Calculated properties

At the r²SCAN on r²SCAN+rVV10 geometries level, a surface Hf atom (bonded to 6 O, and to C of the adsorbate; 0.8 Å below the adsorbate-free surface's top heavy atom) beside reacted AlEt3 (split into C4H10Al (on Hf and O) and C2H5 (on Hf)) on bare m-HfO<sub>2</sub>(001) surface (coverage = 0.95/nm2) (remark: the surface is metastable, as it has a lower form; other products may be lower) shows a Bader charge of Hf (ground state) of 2.59 e and a Bader charge of Hf (with the core hole, counting its charge) of 2.66 e.

According to DD-r²SCAN, Ag on Zn's site in wurtzite ZnO (space group P63mc) (in its lowest form at each charge) (remark: not checked against measurements) has a lowest principal value of the elastic dipole (positive if it expands the crystal) (charge 0) of 4.7 eV, a middle principal value of the elastic dipole (positive if it expands the crystal) (charge 0) of 7.9 eV and a highest principal value of the elastic dipole (positive if it expands the crystal) (charge 0) of 7.9 eV.

At the r²SCAN with a full core hole level, the mean spectrum of 8 random O atoms in a-InGaZnO<sub>4</sub> cooled at a rate of 270 × 10¹² K/s (defect-free, melt-quenched sample 5, broadened by 1 eV, energy scale aligned to the experimental peak of ZnO) (remark: such values missed their lab check; a learned potential made the glass) shows an onset of the O K-edge absorption (where the cross-section reaches 0.25 Mb) of 532.07 eV, a centroid of the O K-edge absorption (over 528 to 548 eV) of 538.55 eV, a peak energy of the O K-edge absorption (1st of 2 peaks) of 534.9 eV and a peak energy of the O K-edge absorption (2nd of 2 peaks) of 539.7 eV.

At the transition-state theory on r²SCAN+rVV10 level, the reaction Si-C + H2S → Si-SH + H-C of one molecule with one Si-C bond in CH<sub>2</sub>-bridged OSG (SiCOH) with CH<sub>2</sub> at 25% of the bridging sites (modeled as Si<sub>32</sub>C<sub>16</sub>O<sub>48</sub>H<sub>32</sub>) (one representative site, d(Si–C) = 1.86 Å, attacked Si bound to 2 O + 2 C, leaving C to 2 H + 2 Si, ∠Si–C–X = 107°, 110°, 115°) (remark: not checked against measurements; the glass is a bond-switching model; no tunnelling or back reaction) shows a log10 of the prefactor in s⁻¹ (including the zero-point term, 25 °C) of 12.2, a log10 of the rate constant in s⁻¹ (once the molecule is beside the bond, 400 °C) of -10.7, a log10 of the rate per bond in s⁻¹ (in equilibrium with the gas at 1 bar, 400 °C) of -14.4, a log10 of the prefactor in s⁻¹ (including the zero-point term, 400 °C) of 11.8, a log10 of the rate constant in s⁻¹ (once the molecule is beside the bond, 900 °C) of -1.2 and a log10 of the rate per bond in s⁻¹ (in equilibrium with the gas at 1 bar, 900 °C) of -5.9.

According to BEEF-vdW on rescaled rev-vdW-DF2 geometries, Sc replacing one Si atom at a depth of 3.1 Å in Ni-terminated δ-Ni<sub>2</sub>Si(100) (lattice constants ordered b < a < c) (remark: the same calculation in rev-vdW-DF2 missed its lab check on pure metals; the clean slab may be magnetic; run without spin, though it may be magnetic; metastable, as a structure with a displaced host atom lies lower) has a substitution energy (Sc taken from solid Sc, Si returned to solid Si) of 0.72 eV.

At the r²SCAN+rVV10 level, an SnS-type monolayer of GeTe (in a form that is relaxed from a start with the two planes slid opposite ways, and the metals close together between the chalcogens, on the polar form's lattice) (remark: not checked against measurements; the gap closes, so it's sensitive to the k-mesh) shows an energy relative to the polar form of 2.41 meV per 4-atom cell.

At the r²SCAN+rVV10 level, the reaction Me* → CH2* + H* (ligand's decomposition on a metal; following CH4 → Me* + H) on bare Cu(111) (0.88 nm² cell) shows a C-H distance at the transition state (a bond that the reaction breaks) of 1.82 Å and a lower bound on the transition state's imaginary frequency of 982 cm-1.

At the RPBE ΔSCF on r²SCAN+rVV10 geometries level, a C atom (in C8H13Pt; bonded to 3 H and C) of the adsorbed product of the step Pt(MeCp)Me3 → Pt(MeCp)Me2* + Me* on bare Rh(111) (coverage 1.01 per nm²) (remark: its lab check passed, but had no case like this; the product may have lower forms) shows a core-level C 1s binding energy (from the Fermi level, calibrated to one measured line) of 284.45 eV.

At the G0W0@ωB97X-D3(BJ)//ωB97X-D3(BJ) level, gaseous WCl5(OH2) (name: aquapentachlorotungsten) (remark: not checked against measurements) shows a binding energy of occupied level 13 (counted from the highest, with levels of like energy grouped) of 13.8 eV, a binding energy of occupied level 14 (counted from the highest, with levels of like energy grouped) of 14.2 eV, a binding energy of occupied level 15 (counted from the highest, with levels of like energy grouped) of 14.9 eV, a binding energy of occupied level 16 (counted from the highest, with levels of like energy grouped) of 15.7 eV, a binding energy of occupied level 17 (counted from the highest, with levels of like energy grouped) of 17.8 eV and a binding energy of occupied level 18 (counted from the highest, with levels of like energy grouped) of 21.2 eV.

According to HSE06-D3(BJ)//r²SCAN+rVV10, the reaction P2(g) → P2* (adsorption of a growth species) on adsorbate-free AlAs(001)-c(4×4)β (in-plane supercell area of 1.28 nm²) (remark: not checked against measurements; a bond of the slab itself opens) has an adsorption energy (negative if bound) of -1.04 eV.

According to transition-state theory on HSE06-D3(BJ)//r²SCAN+rVV10, the reaction In(CH3)2* → InCH3* + CH3* (decomposition of an adsorbed fragment; the group's CH3 moves to a surface Ge atom that is three or more bonds from its site, and its In atom bonds to a surface Ge atom that is two bonds from its site) at the two atoms of one dimer (Ge-In(CH3)2 and Ge-CH3) on (001)-(2×1) surface of Ge, clean away from the reaction site (A = 2.56 nm² per surface cell) (remark: r2SCAN+rVV10 missed its lab check on barriers; the reference surface relaxed to a lower form) has a log10 of the rate constant of crossing the barrier in s⁻¹ (300 °C) of 6.7, a log10 of the rate constant of crossing the barrier in s⁻¹ (400 °C) of 7.4 and a log10 of the rate constant of crossing the barrier in s⁻¹ (500 °C) of 8.0.

At the r²SCAN+rVV10//rev-vdW-DF2 level, HI adsorbed on the Ru(0001) surface precovered with 2.0 × 10^14 CH<sub>2</sub>CHCHCH<sub>2</sub>/cm² (in-plane cell area 1.02 nm²) (remark: the same calculation in rev-vdW-DF2 missed its lab check on clean surfaces; an adsorbed state may be short-lived) shows a change in adsorption energy from the clean surface (positive if weaker) of 0.08 eV.

According to RPBE on r²SCAN geometries, interstitial O atom at a coherent twin interface on the (112) plane of cubic elemental tantalum (space group Im-3m) (after shear displacement parallel to the boundary plane, starting from the ideal structure) (remark: not checked against measurements; may be too low, as whole planes slid; may not be converged with the cell's size) has a segregation energy (on the lowest site in the fault, negative if bound) of -0.393 eV.

According to PBEsol on HSE06 geometries, mercury incorporated on the aluminum sublattice in wurtzite aluminium nitride (charge +1, spin 1, about Cs symmetry, nucleus: Al with 4 N at 1.87 to 1.89 Å, 1.89 Å from the atom with the most spin, mean of 2 alike) (remark: the isotropic part lacks core polarization) has an isotropic ²⁷Al hyperfine coupling a of -8.92 MHz and an axial ²⁷Al hyperfine coupling b (A∥ = a + 2b) of 0.32 MHz.

At the DD-PBE0 on HSE06 geometries level, Ti on Y's site in cubic Y2O3 (space group Ia-3) (charge 0, spin 1/2, on the Y site with 6 O at a mean 2.28 Å, about S6 symmetry, nucleus: Ti with 6 O at 2.14 to 2.16 Å, part of the defect and with the most spin) (remark: transition-metal guests' couplings missed their lab check; much of the isotropic part may be the PAW potential's error; the orbital term is left out, and may be large) shows an isotropic ⁴⁷Ti hyperfine coupling a of 34.6 MHz.

According to ωB97M-V/SMD//B3LYP-D4, Si–Si bond breaking by F⁻ attack on SiH<sub>2</sub>(SiH<sub>3</sub>)-SiH<sub>3</sub> in water (cluster model for Si) (4 extra explicit H2O, [etchant] = 1 M, associative pathway) (remark: this method missed its lab check) has an electronic energy of the product complex relative to the separated reactants of -85.2 kJ/mol.

According to HSE06, Be on B's site next to Be on B's site in h-BN (space group P63/mmc) (at the measured lattice, charge +1, spin 3/2, about C1 symmetry, nucleus: B with 3 N at 1.42 to 1.45 Å, 3.12 Å from the atom with the most spin) (remark: in a test radical the isotropic part was over 25% off the all-electron value) has a principal ¹¹B hyperfine value (smallest in size) of -6.19 MHz, a principal ¹¹B hyperfine value (middle in size) of -8.26 MHz, a principal ¹¹B hyperfine value (largest in size) of -11.7 MHz and a core-polarization part of the isotropic ¹¹B hyperfine coupling of 1.62 MHz.

According to PW6B95-D3(BJ)//ωB97X-D3(BJ), the protonolysis reaction VOCl<sub>3</sub>(g) + N<sub>2</sub>H<sub>4</sub>(g) → VO(NH<sub>2</sub>NH)Cl<sub>2</sub>(g) + HCl(g) (remark: the same calculation in ωB97M-V missed its lab check on activation energies) has an activation enthalpy at 298 K (from separated reactants, singlet path) of -14.4 kJ/mol.

At the DD-PBE0 on HSE06 geometries level, a pair made of cadmium incorporated on the gallium sublattice and cadmium incorporated on the gallium sublattice in zincblende gallium monophosphide (space group F-43m) (charge -1, spin 1/2, about C2v symmetry, nucleus: Ga with 4 P at 2.33 to 2.37 Å, 4.48 Å from the atom with the most spin, mean of 4 alike) shows a net spin on the atom (in its Voronoi cell) of 0.000 electrons.

According to finite-field PBEsol, those unreacted N-H bonds that were held in place (14 per cell) around the step N-H* + N-Hf(NH2)3* → (N)2Hf(NH2)2* + NH3 (earlier: HfCl4 binds at N-H and loses Cl as HCl, then NH3 replaces the grafted group's Cl with NH2, releasing HCl (three times)) on β-Si<sub>3</sub>N<sub>4</sub>(0001) with NH<sub>2</sub> and NH coverages of 6.0 and 6.0 nm⁻² (in-plane cell area of 1.5 nm²) (remark: not checked against measurements; the product may have lower forms; each bond is taken as a local mode) has a summed infrared intensity of their stretches (after the step, field normal to the surface) of 97 km/mol.

According to HSE06, Ga vacancy point defect near the junction of GaN(0001) and Al<sub>0.5</sub>Ga<sub>0.5</sub>N lattice-coherent with it in the plane (6.2 Å into the GaN from interface 1 (Ga-face (0001) GaN against Al<sub>0.5</sub>Ga<sub>0.5</sub>N), site bonded to 4 N) (remark: one site in one model; the defect moves or rebonds away from this site; this method missed its lab check) has an effective correlation energy U (charge +3) of 0.74 eV.

At the PBEsol on r²SCAN geometries level, the recoil ejection of N from the surface of initially bare cubic TaN(100), then modified (added O: 5.2 per nm²) (kick along the outward normal to the N atom, which has 3 N-Ta bonds to the surface and lies 0.81 Å below the highest atom, 0.77 nm² cell at 0 K) (remark: not checked against measurements) shows a frozen-atom removal energy (to take neutral N far away with every atom frozen) of 8.73 eV.

According to HSE06+D3(BJ), S_O near the a-HfO<sub>2</sub>/monolayer MoS<sub>2</sub> interface (z = 1.2 Å into a-HfO<sub>2</sub> (z = 0 at interface 1), bonding neighbors: 3 Hf) (remark: one site in one model; the glass itself may hold the carrier; includes a wider rearrangement of the stack; not converged with the cell's size; this method missed its lab check; includes rebonding) has a vertical level above valence band of monolayer MoS2 (charge +6 to +5) of 1.30 eV, a relaxation energy after the vertical transition (charge +6 to +5) of 1.12 eV and a mass-weighted displacement ΔQ between the charge states (+6/+5) of 7.2 amu^½ Å.

At the r2SCAN level, a Ga atom (bonded to 5 O; 2.57 Å from the defect) at an O vacancy (charge +2; the missing O was bonded to 1 In and 2 Ga; nearest metals Ga at 2.1 Å, In at 2.2 Å, Ga at 2.6 Å, Ga at 2.8 Å and In at 3.6 Å) in amorphous In-Ga oxide (In:Ga = 2:1) (remark: not checked against measurements; a learned potential made the glass; includes a lasting rearrangement of the glass; without the cell's charged background, about 0.2 eV higher per unit of positive charge; with the core hole its sign may differ) shows an initial-state Ga 1s binding-energy shift (relative to its element's mean in the defect-free film) of 0.21 eV and an initial-state Ga 1s binding-energy shift (relative to the same atom without the defect) of 0.39 eV.

According to PBE0-D3(BJ)//ωB97X-D3(BJ), the gas-phase reaction between SiCl(CH<sub>3</sub>)<sub>3</sub> and SiF<sub>2</sub> yielding the insertion product CH<sub>3</sub>SiCl(CH<sub>3</sub>)SiF<sub>2</sub>CH<sub>3</sub> (remark: the same calculation in ωB97M-V missed its lab check on activation energies) has an activation enthalpy at 298 K (from separated reactants, singlet path) of 124.4 kJ/mol.

At the DD-PBE0 on HSE06 geometries level, gallium incorporated on the zirconium sublattice in m-zirconium(IV) oxide (charge +2, spin 3/2, about C1 symmetry, nucleus: Ga with 5 O at 1.87 to 2.17 Å, part of the defect, 2.17 Å from the atom with the most spin) (remark: a lower, rearranged state exists; the isotropic part lacks core polarization) shows an isotropic ⁶⁹Ga hyperfine coupling a of -34.9 MHz and an axial ⁶⁹Ga hyperfine coupling b (A∥ = a + 2b) of 0.41 MHz.

According to r²SCAN on HSE06 geometries, Mg on Al's site next to interstitial Cu in alpha-Al2O3 (space group R-3c) (charge +1, spin 1/2, about C1 symmetry, nucleus: O with 3 Al at 1.87 to 2.08 Å, 1 Cu at 1.94 Å and 1 Mg at 2.08 Å, 1.94 Å from the atom with the most spin) has a net spin on the atom (in its Voronoi cell) of 0.097 electrons.

At the B3LYP-D4/C-PCM level, the fifth transition state in the aqueous cleavage of the Si-O bond of Si(OH)3-OSi(CH3)3 (a cluster model of a silylated oxide or low-k film) by H3PO4 (3 further explicit waters, etchant at 1 mol/L, associative path; at this point: Si-O breaks) shows a Si-O distance (bond to the leaving group) of 2.246 Å and a magnitude of the imaginary frequency of 118 cm-1.

At the LAK on r²SCAN geometries level, an O atom (bonded to 2 Ga and 1 Zn; 3.95 Å from the defect) at an O vacancy (charge +2; the missing O was bonded to 1 In, 1 Ga and 1 Zn; nearest metals Zn at 1.7 Å, Ga at 1.9 Å, In at 2.3 Å, Ga at 3.5 Å and Ga at 3.8 Å) in amorphous In-Ga-Zn oxide (In:Ga:Zn = 2:3:1) (remark: such values missed their lab check; a learned potential made the glass) shows a quadrupole coupling C_Q of ¹⁷O of 4.04 MHz.

According to RPBE-D3(0) on r²SCAN+rVV10 geometries, an isolated C atom on unsupported monolayer WSe<sub>2</sub> (1H phase) with one upper-surface Se vacancy (remark: r2SCAN+rVV10 missed the one such barrier measured; bonds of the sheet break open; only between two bound sites, not for getting free; partly strain, at r2SCAN+rVV10's lattice constant) has a barrier to pass through the sheet from where it lands (from above) of 4.84 eV and a barrier to pass through the sheet from where it lands (from below) of 0.82 eV.

At the harmonic transition-state theory on RPBE//rev-vdW-DF2 level, the reaction Co(Me-amd)2* → Co(CH3NC(CH2)NCH3)(Me-amd)* + H* on Si-terminated CoSi2(111) precovered with 2.0 Me-amd per nm² (1.49 nm² cell, Me-amd: N,N'-dimethylacetamidinate) (remark: the layer rearranges into a higher form than its reference, and a lower one may exist; may be too fast, as any rise to the separated fragments isn't counted; the reactant is unbound in this method, so this means little) shows a log10 of the forward rate constant in s⁻¹ (200 °C) of 2.3, a log10 of the forward rate constant in s⁻¹ (300 °C) of 4.2 and a log10 of the forward rate constant in s⁻¹ (400 °C) of 5.5.

According to CCSD(T)//ωB97X-D3(BJ), the gas-phase protolysis Si(CH3)(OCH3)3 + CH3OH → Si(OCH3)4 + CH4 has a reaction enthalpy at 298 K of -119.0 kJ/mol.